Simulation summary

rev-vdW-DF2 gives the reaction Ru(cyclo[C(C(CH3)2)CHCHC(CH3)CHCH])(chd)* → Ru(chd)* + cyclo[C(C(CH3)2)CHCHC(CH3)CHCH]* on Ru(10-11) (chd: 1,3-cyclohexadiene) (remark: this method missed its lab check; close to its periodic image, so may depend on the cell's size) an activation barrier relative to the adsorbed reactant of 0.66 eV.
RPBE//rev-vdW-DF2 gives the decomposition of surface-bound CH<sub>2</sub>C(O)O to surface-bound CHC(O)O and hydrogen adatom on Mo(321) an activation barrier relative to the adsorbed reactant of 0.62 eV.